First-principles data

According to r²SCAN, ZrRu₃Ga₂ (P3̄m1) has a mean interband ε2 from 800 to 2500 nm of 23.
At the r²SCAN level, Ba₅Ag₄In (P4/mmm) shows a mean interband ε2 from 800 to 2500 nm of 16.
At the r²SCAN level, TaNb4Si3 (I4/mcm) shows a mean interband ε2 from 800 to 2500 nm of 43.
At the r²SCAN level, Y₂ScIn (Imm2) shows a mean interband ε2 from 800 to 2500 nm of 31.
At the r²SCAN level, Mg₂GaSi (P2₁/m) shows a mean interband ε2 from 800 to 2500 nm of 6.4.
At the r²SCAN level, AuP₃ (Pmmn) shows a mean interband ε2 from 800 to 2500 nm of 16.
At the r²SCAN level, CaPaNi2P2 (P-3m1) shows a mean interband ε2 from 800 to 2500 nm of 17.
According to r²SCAN, Pt₆CuGa₂ (P4₂/mnm) has a mean interband ε2 from 800 to 2500 nm of 48.